{"compound": "LaYB8C4", "space_group": "I4/mmm", "method": "PET-OMat-S (machine-learned potential)", "lowest optical-branch frequency at the BZ center (negative for an imaginary mode) [1/cm]": -123.1}
{"compound": "AlCu", "space_group": "P4/mmm", "system": "biaxially strained by +2% in the (110) plane, cell otherwise fixed", "method": "GGA-PBEsol", "lowest optical-branch frequency at the BZ center (negative for an imaginary mode) [1/cm]": 210.4}
{"compound": "rock-salt ScS", "system": "ε_biax = -1% in the (001) plane", "method": "GGA-PBEsol", "lowest optical-branch frequency at the BZ center (negative for an imaginary mode) [1/cm]": 317.2}
{"compound": "GaAlBi2", "space_group": "P-4m2", "system": "+2% uniaxial strain along [001]", "method": "PET-OMat-S+D3(BJ) (machine-learned potential)", "lowest optical-branch frequency at the BZ center (negative for an imaginary mode) [1/cm]": 32.58}
{"compound": "TaIrCo2", "space_group": "P4/mmm", "method": "PET-OMat-S (machine-learned potential)", "lowest optical-branch frequency at the BZ center (negative for an imaginary mode) [1/cm]": 121.6}
{"compound": "Cu2O", "space_group": "Pn-3m", "system": "uniaxial ε_[110] = +4.5%, ε_⊥ = 0", "method": "MACE-MPA-0 (machine-learned potential)", "lowest optical-branch frequency at the BZ center (negative for an imaginary mode) [1/cm]": 52.91}
{"compound": "TaSbS5", "space_group": "I4mm", "method": "MACE-MPA-0 (machine-learned potential)", "lowest optical-branch frequency at the BZ center (negative for an imaginary mode) [1/cm]": -75.09}
{"compound": "SiO2", "space_group": "I41/amd", "method": "r²SCAN", "lowest optical-branch frequency at the BZ center (negative for an imaginary mode) [1/cm]": 355.1, "one-third of the trace of the high-frequency dielectric tensor": 3.073, "experimental value": "SiO2 (α-quartz, P3121): electronic permittivity = 2.4"}
{"compound": "AuAlMn3O8", "space_group": "Cm", "method": "SevenNet-0 (machine-learned potential)", "remark": "doubtful: it relaxed to a cell whose proportions differ from the given one's by over 8%", "lowest optical-branch frequency at the BZ center (negative for an imaginary mode) [1/cm]": 85.69}
{"compound": "Mg2SnPI3", "space_group": "P4/mmm", "method": "SevenNet-l3i5 (machine-learned potential)", "lowest optical-branch frequency at the BZ center (negative for an imaginary mode) [1/cm]": -141.0}
{"compound": "FePt2", "space_group": "I4/mmm", "method": "GGA-PBE", "lowest optical-branch frequency at the BZ center (negative for an imaginary mode) [1/cm]": 83.89}
{"compound": "tiemannite (HgSe)", "system": "ε_biax = -1.2% in the (111) plane", "method": "LDA", "lowest optical-branch frequency at the BZ center (negative for an imaginary mode) [1/cm]": 140.3}
{"compound": "InGaAlP3", "space_group": "P3m1", "system": "ε_biax = -1% in the (0001) plane", "method": "GGA-PBEsol", "lowest optical-branch frequency at the BZ center (negative for an imaginary mode) [1/cm]": 57.93}
{"compound": "ordered ZnS0.5Te0.5", "space_group": "R3m", "method": "GGA-PBEsol", "lowest optical-branch frequency at the BZ center (negative for an imaginary mode) [1/cm]": 46.12}
{"compound": "Sr2NbTiO6", "space_group": "P4/mmm", "method": "MACE-MPA-0 (machine-learned potential)", "lowest optical-branch frequency at the BZ center (negative for an imaginary mode) [1/cm]": 72.70}
{"compound": "MnB2", "space_group": "P6/mmm", "system": "ε_biax = -3.6% in the (11-20) plane", "method": "GGA-PBE", "remark": "not the ground state", "lowest optical-branch frequency at the BZ center (negative for an imaginary mode) [1/cm]": 379.1}
{"compound": "Li3Pb", "space_group": "Fm-3m", "method": "GGA-PBEsol", "lowest optical-branch frequency at the BZ center (negative for an imaginary mode) [1/cm]": 200.6}
{"compound": "ordered InP0.25Sb0.75", "space_group": "Cm", "method": "PET-MAD-S 1.6 (machine-learned potential)", "lowest optical-branch frequency at the BZ center (negative for an imaginary mode) [1/cm]": 38.15}
{"compound": "RuCuAl12", "space_group": "Amm2", "system": "under 2.5 GPa pressure", "method": "GGA-PBEsol", "lowest optical-branch frequency at the BZ center (negative for an imaginary mode) [1/cm]": -35.86}
{"compound": "NiAs-type PtSn", "space_group": "P63/mmc", "method": "GGA-PBEsol", "lowest optical-branch frequency at the BZ center (negative for an imaginary mode) [1/cm]": 76.74}
{"compound": "LaB6", "space_group": "Pm-3m", "method": "GGA-PBE", "lowest optical-branch frequency at the BZ center (negative for an imaginary mode) [1/cm]": 181.2}
{"compound": "LiBr2F", "space_group": "P4/mmm", "method": "PET-MAD-S 1.6 (machine-learned potential)", "lowest optical-branch frequency at the BZ center (negative for an imaginary mode) [1/cm]": -273.4}
{"compound": "ordered In0.2Ga0.2Al0.6P", "space_group": "Imm2", "method": "GFN1-xTB (tight binding)", "lowest optical-branch frequency at the BZ center (negative for an imaginary mode) [1/cm]": 57.95}
{"compound": "tetragonal zircon BiVO4", "system": "under 9 GPa pressure", "method": "GGA-PBEsol", "lowest optical-branch frequency at the BZ center (negative for an imaginary mode) [1/cm]": -76.40, "one-third of the trace of the high-frequency dielectric tensor": 6.091, "long-wavelength index of refraction (isotropic average)": 2.468, "birefringence (n_e − n_o)": 0.380, "experimental value": "BiVO4 (phase not stated) at ambient pressure: refractive index = 2.45 (at 670 nm, mean index)"}
{"compound": "SrCaSn2O6", "space_group": "P4/mmm", "method": "rigid-ion Morse (force field)", "lowest optical-branch frequency at the BZ center (negative for an imaginary mode) [1/cm]": -156.7}
{"compound": "InAlN2", "space_group": "P3m1", "method": "LDA", "lowest optical-branch frequency at the BZ center (negative for an imaginary mode) [1/cm]": 146.5}
{"compound": "SrZrN2", "space_group": "R-3m", "system": "ε_biax = -2.4% in the (0001) plane", "method": "BLYP", "lowest optical-branch frequency at the BZ center (negative for an imaginary mode) [1/cm]": 68.11}
{"compound": "rock-salt NaF", "space_group": "Fm-3m", "system": "+2% [110] uniaxial strain", "method": "vdW-DF-cx", "lowest optical-branch frequency at the BZ center (negative for an imaginary mode) [1/cm]": 231.9}
{"compound": "CuGaSTe", "space_group": "Pm", "method": "PET-OMat-S (machine-learned potential)", "lowest optical-branch frequency at the BZ center (negative for an imaginary mode) [1/cm]": 40.33}
{"compound": "Hf2Ta3C5", "space_group": "R-3m", "method": "PET-OMat-S (machine-learned potential)", "lowest optical-branch frequency at the BZ center (negative for an imaginary mode) [1/cm]": 81.19}
{"compound": "Ru3Rh", "space_group": "Pm-3m", "system": "ε_biax = +2% in the (110) plane", "method": "GGA-PBEsol", "lowest optical-branch frequency at the BZ center (negative for an imaginary mode) [1/cm]": 76.71}
{"compound": "CLYC (Cs2LiYCl6)", "method": "WC", "lowest optical-branch frequency at the BZ center (negative for an imaginary mode) [1/cm]": 41.36}